Calculated properties

CV2 (space group Pbcn), (001) face, 10.0 Å thin film by PBEsol => calculated band-gap energy 0.00 eV [experiment: bulk VC0.5 (alloy, orthorhombic, Pbcn): band gap = 0 eV (a metal, no gap)]